Calculated properties

1. tetragonal TiRh$_2$Al(100) surface in I4/mmm, 8.2 Å thick film: PBEsol density of states within about 0.2 eV of the Fermi energy 0.701 states/eV per atom
2. Sr2MgPd3Ge4 in P-4m2, neutral Ge vacancy (site 1 of 3), 30-atom cell: r²SCAN density of states within about 0.4 eV of the Fermi energy 0.477 states/eV per atom
3. tetragonal MoPd$_3$ in I4/mmm: r²SCAN atomic volume 15 Å³ per atom
4. cubic Ag$_3$Te(111) surface in Pm$\bar{3}$m, 9.8 Å thick film: PBEsol density of states within about 0.2 eV of the Fermi energy 0.254 states/eV per atom
5. monoclinic Al$_2$O$_3$ in Cm, neutral V$_\text{Al}$, simulation box of 30 atoms: TASK net magnetic moment of the simulation cell (spin only) 3 μ_B, largest local spin magnetic moment μ$_{spin}$ 0.859 μ_B
6. orthorhombic TaNi$_2$Te$_2$ in Pnma, atomically thin sheet, 1-layer: HSE06+D3(BJ) (remark: doubtful: it includes the strain energy of another functional's geometry) formation enthalpy -0.3 eV/atom
7. alpha-LaB$_3$O$_6$, Se$_\text{O}$ (site 1 of 3), site fraction 1/36: LDA (remark: doubtful: it includes the strain energy of another functional's geometry) ΔE$_{sub}$ 6.5 eV
8. L12 TiNi$_3$ in Pm$\bar{3}$m: r²SCAN unit cell dimension a 3.574 Å, ρ 8.146 g/cm3, mean nearest-neighbour distance 2.527 Å, average distance from Ni to its 12 nearest neighbors 2.527 Å
9. monoclinic BaCuCoF$_6$ in C2: PBEsol atomic volume 15 Å³ per atom
10. La2Ir3CuAl4 in C222, neutral Cu-on-La antisite, 30-atom cell, from the pure elements: rev-vdW-DF2 (remark: doubtful: it includes the strain energy of another functional's geometry) E$_{form}$ 3.2 eV
11. La$_2$PdAl$_6$, film, in (10$\bar{1}$0) orientation,, slab thickness of about 10 Å, indexed in the ordered cell, Al atoms nearest the surface replaced with Ga: MS0 density of states within about 0.2 eV of the Fermi energy 0.408 states/eV per atom
12. Ba2SrS3, (100) film, about 11 Å thick ({110} on the underlying cubic axes), with Ra for the outermost Ba: PBEsol mean nearest-neighbour distance 2.992 Å, separation of the outermost nuclei along the surface normal 8.859 Å, d$_{NN}$ between a substituted site and the rest of the film 3.090 Å